Simulation summary

[r²SCAN] TiSi in Pnma, Au on Si's site, rich limits set by the pure elements or spontaneous vacancies, ignoring other compounds (remark: not checked against measurements): solution energy of Au under Ti-rich conditions, relative to bulk Au = -0.08 eV, solution energy of Au under Si-rich conditions, relative to bulk Au = 1.53 eV
[ωB97X-D3(BJ)] transition-state structure of the silylation Sc(N(CH3)2)3 + SiH4 = Sc(N(CH3)2)2(SiH3) + HN(CH3)2 in the gas phase, on the S = 0 spin surface: magnitude of the imaginary wavenumber = 1275 cm^-1, Sc–H bond length (additional bond between the reactants) = 2.00 angstrom, Mayer bond order for the additional inter-reactant Sc-H bond = 0.20, Hirshfeld charge of the first reactant fragment = 0.04 e
[rev-vdW-DF2] amorphous Si3N4 surface terminated with 4.3 NH2 and 4.3 NH groups per nm², band of the symmetric N-H stretch of NH2 bonded to Si (the higher in wavenumber of 2 such; one mode per cell) at the reacting site after the step N-H* + SiMe3(NMe2) → N-SiMe3* + HNMe2, 1.2 nm² supercell (remark: one small patch, and a learned potential made the glass; the product may have lower forms): average length of the bonds undergoing the stretching vibration = 1.022 angstrom
[HSE] La_Hf in the Mo(110)–m-HfO2(010)–Mo(110) capacitor stack, 7-fold O-coordinated site in m-HfO2, 5.4 Å from the electrode's outermost plane at interface 1, 9.4×10¹³ cm⁻² (remark: one site in one model): formal charge state of the defect at the electrode's EF = -1 e, Bader electron transfer from the defect to the electrode = -0.30, length of the shortest bond formed by the La atom, with O = 2.210 angstrom, charge state of the La atom by Bader charge partitioning = 2.18 e